{"formula": "ZrAuZn", "sg": "P63/mmc, No. 194", "xc": "DFT-r2SCAN", "electric field gradient Vzz at Zr [×10²¹ V/m²]": -0.66, "Zr quadrupolar coupling magnitude [MHz]": 2.79, "position of the highest-frequency peak in the zirconium NQR spectrum [MHz]": 0.838, "electric field gradient Vzz at Au [×10²¹ V/m²]": 27.9, "EFG asymmetry parameter η at the Au site": 0.00}
{"formula": "Ba8SbP4", "sg": "C2/m, No. 12", "xc": "r2SCAN+rVV10", "N(EF) with SOC [per eV per atom]": 0.17}
{"formula": "a-Se0.43Sb0.36Ge0.21", "xc": "r2SCAN with HSE06's shift", "remark": "a learned potential made the glass; this method failed a lab check: Tauc gap, between like materials", "calculated optical gap E_opt from Tauc extrapolation [eV]": 0.693}
{"formula": "AcIrBeN", "sg": "P4/nmm, No. 129", "case": "193Ir Mössbauer spectrum", "xc": "DFT-r2SCAN", "Ir quadrupole splitting [mm/s]": 3.13, "electric field gradient Vzz at Ir [×10²¹ V/m²]": 20.3, "EFG asymmetry parameter η at the Ir site": 0.00}